Computed values

PbTa₂O₂F₈ (P1̄, No. 2)
functional: DSH
calculated minimum vertical band gap: 8.155 eV

Sr5N2Se2 (C2/m), +3% biaxial strain in the (001) plane, other dimensions held
functional: DFT-HSE06
calculated minimum vertical band gap: 1.625 eV
hole conductivity effective mass (directional harmonic mean): 1.704 m_e
E(ε) − E(0): 17.27 meV atom⁻¹
⟨σ_∥⟩ (tension positive): 3.312 GPa

CsAgCdSe2 (I-4m2), on the lattice of CsAgCdTe2
functional: mBJ
calculated minimum vertical band gap: 1.659 eV

Pb4GeSe4Te (R3m)
functional: DFT-HSE06
calculated minimum vertical band gap: 0.661 eV